First-principles data

compound & theory & remark & result \\
\hline
interface between Hf$_5$Si$_3$ and indium phosphide (100) & r2SCAN with HSE06 band edges & this method failed its lab check & electron barrier height 0.29 eV; hole barrier height 1.05 eV \\
a-Ga$_{0.8}$Si$_{0.2}$O$_{1.16}$N$_{0.29}$/gallium arsenide stack & r2SCAN with hybrid band edges & a learned potential made the glass; this method failed its lab check & conduction-band offset ΔE$_c$ (barrier for electrons) 0.278 eV; valence-band offset ΔE$_v$ (barrier for holes) 2.839 eV \\
P-42$_1$c Pd$_4$Se(001)/R-3 antimony triiodide (0001) Schottky contact & r2SCAN+rVV10 with HSE06 band edges & this method failed a lab check: a barrier's change between two metals on one substrate & electron barrier height 0.74 eV; hole barrier height 1.45 eV \\
RuB2 on 4H-SiC(000-1) & r2SCAN with HSE06 band edges & this method failed its lab check & electron barrier height 1.15 eV; hole barrier height 1.98 eV \\
Fm-3m Co$_2$FeAl(110)/P-4m2 AlInAs$_2$(100) [zincblende (110)] Schottky contact & r2SCAN+rVV10 with HSE06 band edges & this method failed a lab check: a barrier's change between two metals on one substrate & electron barrier height 0.50 eV; hole barrier height 0.90 eV \\
interface between hafnium monosilicide and gallium arsenide (110) & r2SCAN with HSE06 band edges & this method failed a lab check: a barrier's change between two contacts on one III–V crystal; this method failed a lab check: a barrier's change between two nitrides or other such compounds on Si or Ge & electron barrier height 0.36 eV; hole barrier height 0.87 eV \\
Pnma nickel monosilicide (001)/I4/mmm Ca$_4$Bi$_2$O(001) Schottky contact & r2SCAN+rVV10 with HSE06 band edges & this method failed a lab check: a barrier's change between two metals on one substrate & electron barrier height 0.73 eV; hole barrier height 0.19 eV \\
interface between CaGe and gallium nitride (000-1) & r2SCAN with HSE06 band edges & this method failed its lab check & electron barrier height 1.27 eV; hole barrier height 1.88 eV \\
interface between tungsten carbide and InGaP$_2$(001) & r2SCAN with HSE06 band edges & this method failed a lab check: a barrier's change between two contacts on one III–V crystal; this method failed a lab check: a barrier's change between two nitrides or other such compounds on Si or Ge & electron barrier height 0.61 eV; hole barrier height 1.13 eV \\
Fm-3m yttrium dihydride (111)/R-3c aluminum fluoride (0001) Schottky contact & r2SCAN+rVV10 with HSE06 band edges & this method failed a lab check: a barrier's change between two metals on one substrate & electron barrier height 2.63 eV; hole barrier height 8.11 eV \\
MoSi2 on AlGaN2(10-10) & r2SCAN with HSE06 band edges & this method failed its lab check & electron barrier height 1.42 eV; hole barrier height 2.77 eV \\
gallium(010)/single-layer antimonene contact & r2SCAN+rVV10 with HSE06 band edges & the sheet didn't stay whole; this method failed a lab check: a barrier's change between two contacts, against spectra & electron barrier height 0.82 eV; hole barrier height 0.65 eV \\
Pnnm chromium tetraboride (001)/Pnma neodymium orthoborate (011) Schottky contact & r2SCAN+rVV10 with HSE06 band edges & this method failed a lab check: a barrier's change between two metals on one substrate; 4f levels left out & electron barrier height 3.67 eV; hole barrier height 2.75 eV \\
interface between ZrNi and O-terminated diamond(100) & r2SCAN with HSE06 band edges & this method failed its lab check & electron barrier height 3.29 eV; hole barrier height 2.01 eV \\
I4$_1$/amd tin(100)/Imma zinc orthostannate (001) [spinel (100)] Schottky contact & r2SCAN+rVV10 with HSE06 band edges & this method failed a lab check: a barrier's change between two metals on one substrate & electron barrier height 0.08 eV; hole barrier height 2.73 eV \\
platinum(001)/calcium oxide (110) & r2SCAN+rVV10 with HSE06 band edges & - & electron barrier height 2.68 eV \\